compound	space group	system	theory	result
Nd2CoPtO6	P21/c, monoclinic	-	r2SCAN+U	formation energy -2.4 eV/atom
AgB2S4O16	P-1	-	hybrid DFT (HSE06)	theoretical band gap 2.4 eV
Ba3CoNb2O9	P-3m1	-	GW (G0W0 from r2SCAN)	theoretical least direct gap 2.53 eV; theoretical band gap with spin-orbit coupling 2.39 eV; quasiparticle weight at valence top 0.65; quasiparticle weight at conduction bottom 0.70
Cs2Sn2Te2Se	C2/m, monoclinic	-	r2SCAN+rVV10	theoretical band gap 0.4 eV
Ti2PdAuAl2	P-6m2	-	DFT (r2SCAN)	states at Fermi level with spin-orbit coupling 0.44 per eV per atom
Ce4Mg7Ge6	C2/m, monoclinic	-	DFT (r2SCAN)	volume 23 Å³/atom
Sr2GaSnAs	P21/m, monoclinic	-	r2SCAN+rVV10	field gradient Vzz (Ga) 12.5 ×10²¹ V/m²; field gradient's asymmetry (Ga) 0.27; quadrupole coupling size (Ga) 51.6 MHz; highest NQR line (Ga) 26.1 MHz; field gradient Vzz (Sn) -6.73 ×10²¹ V/m²; field gradient's asymmetry (Sn) 0.91
Mg5Pd4In	P4/mmm	-	DFT (r2SCAN)	reflectance (450 nm) 63 %; reflectance (550 nm) 73 %; reflectance (633 nm) 74 %; reflectance (650 nm) 74 %
Co2Sc2O7	I41/a, tetragonal	-	r2SCAN+U	energy above hull 67 meV/atom; density 4.98 g/cm³
BaSrIr2N2	P-4m2, tetragonal	-	DFT (r2SCAN)	absorption of a small sphere in water (400 to 700 nm) 27 μm²/μm³; absorption of a small sphere in water (700 to 1350 nm) 5.3 μm²/μm³
La6RuGa3	P21/c, monoclinic	99Ru Mössbauer parameters	DFT (r2SCAN)	isomer shift against Ru metal (Ru) 0.25 mm/s; quadrupole coupling (Ru) -0.86 mm/s; field gradient Vzz (Ru) -11.0 ×10²¹ V/m²; field gradient's asymmetry (Ru) 0.10
Nd3Te4	I-43d, cubic	-	r2SCAN+rVV10	field gradient Vzz (Te) 3.26 ×10²¹ V/m²; field gradient's asymmetry (Te) 0.00
Y3Zn9In2	Immm, orthorhombic	-	DFT (r2SCAN)	mean Bader basin volume (Y) 16.5 Å³; mean Bader basin volume (Zn) 18.6 Å³; mean Bader basin volume (In) 23.1 Å³
Ba2Cu3InGe4	P-4m2, tetragonal	-	DFT (r2SCAN)	plasma frequency 3.83 eV; rms Fermi velocity 5.79 ×10⁵ m/s; resistivity times mean free path 20.8 ×10⁻¹⁶ Ω m²; lowest plasma frequency 2.32 eV; highest plasma frequency 4.40 eV; resistivity times mean free path along best axis 16.3 ×10⁻¹⁶ Ω m²
V3Co4Ga	P4/mmm, tetragonal	-	DFT (r2SCAN)	unscreened plasma energy of free electrons 2.00 eV; least unscreened plasma energy over polarisations 1.65 eV; lowest plasmon 16.52 eV; sunlight absorbed by an opaque piece 44 %; daylight through a 10 nm film 12 %; width of hyperbolic range 0.00 eV
RaYCuFeO5	P4mm	-	r2SCAN+U	formation energy -2.4 eV/atom
Cs2NbCl2F4	C2/m	-	r2SCAN+rVV10	nearest neighbours (Nb–F) 1.97 Å; nearest neighbours (Nb–Cl) 2.47 Å; nearest neighbours (Cs–F) 3.11 Å
Y6GaS5	C2/m, monoclinic	-	DFT (r2SCAN)	width of hyperbolic range 0.00 eV; mean interband ε2 from 800 to 2500 nm 9.6
Ca3Ag3SiP2	P-62m, hexagonal	-	DFT (r2SCAN)	field gradient Vzz (Si) 3.97 ×10²¹ V/m²; field gradient's asymmetry (Si) 0.00; field gradient Vzz (P) -6.09 ×10²¹ V/m²; field gradient's asymmetry (P) 0.00
SmPN3	C2/c, monoclinic	-	DFT (r2SCAN)	hole mass (at 9° from c) 0.86 m_e; hole mass (at 9° from the normal to the bc plane) 1.4 m_e; hole mass (along b) 4.1 m_e
PrCuIn	P-62m, hexagonal	-	DFT (r2SCAN)	states at the Fermi level 0.61 per eV per atom
Ag6AuSb	P-1	-	DFT (r2SCAN)	mean interband ε2 from 800 to 2500 nm 41
NaMn2H2Si3BO11	P-1	-	r2SCAN+U	mean Bader basin volume (Na) 8.4 Å³; mean Bader basin volume (Mn) 10.3 Å³; mean Bader basin volume (H) 1.8 Å³; mean Bader basin volume (Si) 2.8 Å³; mean Bader basin volume (B) 1.2 Å³; mean Bader basin volume (O) 15.4 Å³
LaAg	Pnma, orthorhombic	-	DFT (r2SCAN)	states at the Fermi level 0.62 per eV per atom
ScZrPdPt	F-43m, cubic	-	DFT (r2SCAN)	states at Fermi level with spin-orbit coupling 0.84 per eV per atom
La2GeSi	C2/m, monoclinic	-	DFT (r2SCAN)	elastic constant (C46) -1.5 GPa
KNbB2O6	Pmn21	-	r2SCAN shifted to the HSE06 gap	onset of direct absorption at 1 per μm 5.53 eV; theoretical onset above band gap 0.61 eV; onset of direct absorption at 10 per μm 5.84 eV; direct absorption at 589 nm 0.00 per μm; efficiency of an ideal solar cell 0.5 μm thick by direct absorption 0.0 %
CuNi4Se8	F-43m, cubic	-	DFT (r2SCAN)	volume 19 Å³/atom
Na2SrCoV2O8	P21/c, monoclinic	-	r2SCAN+U	hole mass (along b) 4.6 m_e
Eu(OH)2Br	P21/m, monoclinic	-	r2SCAN+rVV10	formation energy -2.0 eV/atom
Sr6As3F	Cmc21, orthorhombic	-	r2SCAN+rVV10	mean Bader basin volume (Sr) 24.8 Å³; mean Bader basin volume (As) 54.1 Å³; mean Bader basin volume (F) 18.2 Å³
Sc6Rh2Al	Immm, orthorhombic	-	DFT (r2SCAN)	elastic constant (C44) 31.9 GPa; elastic constant (C55) 39.7 GPa; elastic constant (C66) 32.4 GPa